Formula	Symmetry	System	Functional	Separation r(Mo–Mo) of the neighboring atoms pulled apart most under compression to 0% strain [angstrom]	Separation r(Mo–Mo) of the neighboring atoms pulled apart most under compression to 0.8% strain [angstrom]	Separation r(Mo–Mo) of the neighboring atoms pulled apart most under compression to 2% strain [angstrom]	Separation r(Mo–Mo) of the neighboring atoms pulled apart most under compression to 4% strain [angstrom]	Separation r(Mo–Mo) of the neighboring atoms pulled apart most under compression to 6% strain [angstrom]	Separation r(Mo–Mo) of the neighboring atoms pulled apart most under compression to 8% strain [angstrom]
Mo	Im-3m, No. 229	compressed along the [110] axis, cell otherwise free to relax	r²SCAN	3.151	3.156	3.164	3.181	3.202	3.228